First-principles data

According to r²SCAN+rVV10, CsKIn2F6 (Cm) has a STH level depth of 2.63 eV and an energy gain upon hole self-trapping of 1.23 eV.
At the r²SCAN+rVV10 level, KNaSbAsF10 (P-1) shows a STH level depth of 4.44 eV and an energy gain upon hole self-trapping of 2.21 eV.
At the r²SCAN level, Sr7Zr(BO3)6 (R-3) shows a STH level depth of 2.47 eV and an energy gain upon hole self-trapping of 1.04 eV.
According to r²SCAN, langasite-type Ca3Al3TaSi2O14 has a STH level depth of 2.77 eV and an energy gain upon hole self-trapping of 1.21 eV.
At the r²SCAN level, Sc2O3 (R-3c) shows a STH level depth of 1.59 eV and an energy gain upon hole self-trapping of 0.54 eV.
According to r²SCAN, Bi2GeO5 (Cmc21) has a STH level depth of 1.16 eV and an energy gain upon hole self-trapping of 0.38 eV.
According to r²SCAN+rVV10, (NH4)3NaSn4F12 (P1) has a STH level depth of 3.05 eV and an energy gain upon hole self-trapping of 1.42 eV.
At the r²SCAN+rVV10 level, Al8O7Cl8 (Pmm2) shows a STH level depth of 2.64 eV and an energy gain upon hole self-trapping of 1.24 eV.
According to r²SCAN, Sr3Al3Ge2SbO14 (P321) has a STH level depth of 2.18 eV and an energy gain upon hole self-trapping of 0.85 eV.
According to r²SCAN+rVV10, Na7Mg8CdOF23 (P1) has a STH level depth of 3.24 eV and an energy gain upon hole self-trapping of 1.59 eV.
At the r²SCAN+rVV10 level, Cs6Ta5NbBrF35 (P1) shows a STH level depth of 3.20 eV and an energy gain upon hole self-trapping of 1.63 eV.
According to r²SCAN, Na2Sr4(O2)5 (C2/c) has a STH level depth of 2.79 eV and an energy gain upon hole self-trapping of 1.27 eV.